Simulation summary

A Zn atom (bonded to 5 O; 3.97 Å from the defect) at an O vacancy (charge 0; the missing O was bonded to 2 In and 1 Ga; nearest metals In at 1.7 Å, In at 2.1 Å, Ga at 2.4 Å, Ga at 3.1 Å and Ga at 3.4 Å) in amorphous InGaZnO4 (cooled at 270 K/ps) was studied in DFT-r2SCAN (remark: not checked against measurements; a learned potential made the glass; the structure isn't a minimum in HSE06; with the core hole its sign may differ), where its Zn 1s XPS binding energy shift (initial-state approximation) referenced to the mean of all Zn sites in the defect-free film equals 0.37 eV and its initial-state Zn 1s core-level binding energy shift relative to the same atom in the defect-free structure equals -0.04 eV.